compound; symmetry; case; theory; remark; result; expt.
ZrTi2PdO; I4/mcm, #140; -; OFR2; -; DOS near E_F (about ±0.4 eV) 0.799 states/eV per atom; -
Ru3PtAl4; R-3m, #166; -; r2SCAN; -; heat of formation -0.91 eV/atom; -
HfPt4Se10; P-3m1, #164; neutral interstitial H atom (H_{i}), 45-atom cell, from the pure elements; r²SCAN+D3(BJ); -; formation energy 0.96 eV; -
Ag3Sn; P63/mmc; -; r²SCAN-L; -; calculated bandgap energy 0.00 eV; Ag3Sn (Pmmn): band gap 0 eV (a metal, no gap)
Ti3TaAl2C2; P3m1, #156; Hf at the Ti position (Hf_{Ti}) (site 2 of 3), 1 in 12; HSE06; -; DOS near E_F (about ±0.4 eV) 0.266 states/eV per atom; -
FrScSe2; P63/mmc; Ra substituting for Fr, 1 in 8; PBEsol; doubtful; substitution energy -0.42 eV; -
Ir4Ni; C2/m; Mn substituting for Ir, 1 in 24; PBEsol; -; "DOS near E_F (about ±0.4 eV) 1.148 states/eV per atom; spin polarisation of the electronic states near the Fermi level 1.33 %; total magnetization of the cell 2.901 μ_B; maximum site-projected spin moment 2.584 μ_B"; -
MgRh2Ni; I-4m2, #119; neutral interstitial N atom (N_{i}), 32-atom cell; HSE03; doubtful: the average over energy may be far from the value at the Fermi level itself, and can even change the other way; DOS near E_F (about ±0.4 eV) 0.742 states/eV per atom; -